At the DFT (r2SCAN) level, MgAg2Ga6 [P21/c] shows an electric field gradient V_zz at Mg of -0.77 ×10²¹ V/m², a magnesium electric field gradient (EFG) asymmetry parameter of 0.28, a Mg quadrupolar coupling constant C_Q (absolute value) of 3.68 MHz, a maximum magnesium nuclear quadrupole resonance (NQR) frequency of 1.09 MHz, an electric field gradient V_zz at Ag of 3.02 ×10²¹ V/m² and a silver electric field gradient (EFG) asymmetry parameter of 0.96. At the r²SCAN+rVV10 level, Tc2Br8F [No. 2] shows a technetium site moment of 1.53 Bohr magnetons and a fluorine site moment of 0.09 Bohr magnetons. According to DFT (r2SCAN), Y3Ni2Si4 [C2/m] has an average volume of yttrium atoms by Bader partitioning of 15.2 Å³, an average volume of nickel atoms by Bader partitioning of 18.2 Å³ and an average volume of silicon atoms by Bader partitioning of 20.9 Å³. At the DFT (r2SCAN) level, Zr4Au3 [I4/mmm] shows a 4d-projected local density of states at the Fermi level per eV per zirconium atom of 0.51 and a 5d-projected local density of states at the Fermi level per eV per gold atom of 0.053.